1. alpha-GeSe (Pnma), point defect Cu_i: r²SCAN+rVV10 Bader charge of the Cu atom in charge state +1 0.32 e, Bader charge of the Cu atom in charge state -1 0.21 e
2. zinc-blende CdS (F-43m), point defect Cu_i: DFT (r2SCAN) Bader charge of the Cu atom in charge state +1 0.45 e
3. ferroelectric orthorhombic O2Zr, point defect Cu_i: DFT (r2SCAN) Bader charge of the Cu atom in charge state +3 1.19 e, Bader charge of the Cu atom in charge state +2 1.04 e, Bader charge of the Cu atom in charge state +1 0.67 e, Bader charge of the Cu atom in charge state -1 0.01 e
4. Si, point defect Cu_Si: DFT (r2SCAN) (remark: may be far off, from a poor partition) Bader charge of the Cu atom in charge state 0 -0.37 e, Bader charge of the Cu atom in charge state -1 -0.44 e, Bader charge of the Cu atom in charge state -2 -0.46 e
5. GeSi3 (P-4m2), Cu on Ge's site, an ordered alloy: DFT (r2SCAN) (remark: may be far off, from a poor partition) Bader charge of the Cu atom in charge state 0 -0.34 e, Bader charge of the Cu atom in charge state -1 -0.39 e, Bader charge of the Cu atom in charge state -2 -0.40 e
6. O6Pb2TiZr (R3m), point defect Cu_i: DFT (r2SCAN) Bader charge of the Cu atom in charge state +3 1.18 e, Bader charge of the Cu atom in charge state +2 1.02 e, Bader charge of the Cu atom in charge state +1 0.63 e, Bader charge of the Cu atom in charge state -1 0.22 e
7. OZn, point defect Cu_i: DFT (r2SCAN) Bader charge of the Cu atom in charge state +2 0.95 e, Bader charge of the Cu atom in charge state +1 0.59 e
8. 2H-Se2W, point defect Cu_W: r²SCAN+rVV10 Bader charge of the Cu atom in charge state +1 0.50 e, Bader charge of the Cu atom in charge state 0 0.48 e, Bader charge of the Cu atom in charge state -1 0.49 e, Bader charge of the Cu atom in charge state -2 0.49 e
9. unpassivated CuO(111) surface, top Cu atom (originally bonded to 3 O), 1.39 nm² cell: r²SCAN+rVV10 (remark: a lower magnetic state may exist; r2SCAN+rVV10 distorts this crystal's cell) Bader net atomic charge (NAC) of Cu 0.99 e, length of the shortest bond between Cu and a surface atom 1.81 angstrom
10. Cu(111) slab with an adatom, added Cu atom (originally bonded to 3 Cu) carrying 2 Cl and 2 PMe3, 1.37 nm² cell: r²SCAN+rVV10 (remark: a state may be metastable) Bader net atomic charge (NAC) of Cu 0.39 e, total Bader charge of the ligands -0.88 e, outward movement of the Cu atom 1.69 angstrom, number of bonds still linking the Cu atom to the surface 0.0
11. CuCl2(001), top Cu atom (originally bonded to 4 Cl) carrying 1 H (the surface has 1 Cl fewer), 1.67 nm² cell: r²SCAN+rVV10 (remark: a lower magnetic state may exist; a state may be metastable) Bader net atomic charge (NAC) of Cu 0.87 e, outward movement of the Cu atom -0.10 angstrom, length of the shortest bond between Cu and a surface atom 2.20 angstrom, number of bonds still linking the Cu atom to the surface 3
12. ZrSiO4 (I41/amd), interstitial Cu: DFT (r2SCAN) Bader charge of the Cu atom in charge state +3 1.37 e, Bader charge of the Cu atom in charge state +2 1.14 e, Bader charge of the Cu atom in charge state +1 0.70 e, Bader charge of the Cu atom in charge state -1 -0.02 e
13. A-type La2O3, point defect Cu_i: DFT (r2SCAN) Bader charge of the Cu atom in charge state +3 1.13 e, Bader charge of the Cu atom in charge state +2 0.96 e, Bader charge of the Cu atom in charge state +1 0.62 e, Bader charge of the Cu atom in charge state -1 -0.22 e
14. orthorhombic N5Ta3, point defect Cu_i: DFT (r2SCAN) Bader charge of the Cu atom in charge state +3 0.89 e, Bader charge of the Cu atom in charge state +2 0.83 e, Bader charge of the Cu atom in charge state +1 0.60 e
15. bare Cu2O(111), top Cu atom (originally bonded to 1 O) carrying 1 acac (the surface has 1 H on its O atoms), 1.24 nm² cell: r²SCAN+rVV10 Bader net atomic charge (NAC) of Cu 0.69 e, total Bader charge of the ligands -0.74 e, outward movement of the Cu atom 0.57 angstrom, length of the shortest bond between Cu and a surface atom 1.91 angstrom, number of bonds still linking the Cu atom to the surface 1
16. rutile F2Mg, point defect Cu_i: DFT (r2SCAN) Bader charge of the Cu atom in charge state +3 1.74 e, Bader charge of the Cu atom in charge state +2 1.36 e, Bader charge of the Cu atom in charge state +1 0.73 e, Bader charge of the Cu atom in charge state 0 0.14 e, Bader charge of the Cu atom in charge state -1 -0.57 e